{"formula": "PbSnSSe", "sg": "Pm", "case": "sheet, 2 layers", "xc": "DFT-LDA", "remark": "doubtful", "ionization potential [eV]": 5.2}
{"formula": "Mg₂Sc₂MnS₆", "case": "(110) film, about 10 Å thick (on the ordered crystal's own axes), with Te for the outermost S", "xc": "hybrid DFT (HSE06)", "ionization potential [eV]": 6.0}
{"formula": "ZnPS₃", "case": "Cd_Zn defect in a sheet, 1 in 6", "xc": "HSEsol", "ionization potential [eV]": 7.0}
{"formula": "SnTeS₄", "sg": "C2/m", "case": "sheet, 3 layers", "xc": "r²SCAN+D3(BJ)-ATM+SOC", "ionization potential [eV]": 6.0}
{"formula": "ordered Ga₀.₅Al₀.₅P", "sg": "R3̄m", "case": "(112̄0) facet, 7.7 Å film", "xc": "hybrid DFT (HSE06)", "ionization potential [eV]": 5.6}
{"formula": "InNbO4", "sg": "P2/c", "case": "(010) surface, 11.6 Å film", "xc": "SCAN+rVV10", "ionization potential [eV]": 7.3}
{"formula": "CdZn3O4", "sg": "I-42m", "case": "(100) surface, 9.4 Å film", "xc": "DFT (r2SCAN)", "ionization potential [eV]": 6.5}
{"formula": "PbSnS₂", "case": "(10-10) film, about 8 Å thick ({211} on the underlying cubic axes)", "xc": "DFT (r2SCAN)", "ionization potential [eV]": 4.4}
{"formula": "CsRbCaCl₄", "sg": "I4mm", "case": "(100) facet, 8.0 Å film", "xc": "vdW-DF-C09", "ionization potential [eV]": 5.7}
{"formula": "Sr₂HfSnO₆", "sg": "I4/m", "case": "(100) facet, 11.4 Å film", "xc": "DFT-LDA", "ionization potential [eV]": 6.1}
{"formula": "CaO3", "sg": "Aea2", "case": "(100) surface, 11.3 Å film", "xc": "BEEF-vdW", "ionization potential [eV]": 5.0}
{"formula": "Sr2ZnPBi", "sg": "P21/m", "case": "(010) surface, 6.7 Å film", "xc": "hybrid DFT (HSE06)", "ionization potential [eV]": 4.1}